First-principles data

[DFT-LDA] SrMnO3 in No. 194: net spin moment = 0.59 Bohr magnetons per atom